Simulation summary

r²SCAN gives Sc6AlN7 [No. 139] (P = 3 GPa) a relative volume variation of -1.349 %.

r²SCAN predicts that Ge5Si2 [No. 160] (P = 6 GPa) has a relative volume variation of -6.303 %.

HSE predicts that In2Al4As5Sb [No. 156] (P = 8 GPa) has a relative volume variation of -9.390 %.

r²SCAN gives In2Ga5PSb6 [R3m] (at 1.5 GPa) a relative volume variation of -2.670 %.

r²SCAN gives Ga3N2As [No. 146] (P = 4.5 GPa) a relative volume variation of -3.404 %.

r²SCAN predicts that BaIrRhO6 [P312] (at 2 GPa) has a relative volume variation of -2.322 %.

HSE06+D3 gives NbF5 (niobium pentafluoride) [No. 85] (P = 1.5 GPa) a relative volume variation of -8.013 %.

r²SCAN gives YRh2B2C [I4/mmm] (at 5 GPa) a relative volume variation of -2.207 %.

r²SCAN gives Ga4AlN2As3 [R3m] (at 15 GPa) a relative volume variation of -11.42 %.

r²SCAN gives In5GaTe8 [I-4] (at 1.5 GPa) a relative volume variation of -4.766 %.

r²SCAN predicts that Sn8GePb7 [No. 81] (P = 1 GPa) has a relative volume variation of -2.578 %.

r²SCAN predicts that In2Al5P3As4 [R3m] (at 4 GPa) has a relative volume variation of -4.668 %.

r²SCAN gives Pb3CdSe4 [No. 139] (P = 2 GPa) a relative volume variation of -3.396 %.

r2SCAN+rVV10 predicts that Ga3B4N4P3 [R3m] (at 1.5 GPa) has a relative volume variation of -1.480 %.

r²SCAN gives Ti6Y2N [No. 164] (P = 3 GPa) a relative volume variation of -3.423 %.

r2SCAN+rVV10 gives Si6C5Sn [No. 156] (P = 1 GPa) a relative volume variation of -1.221 %.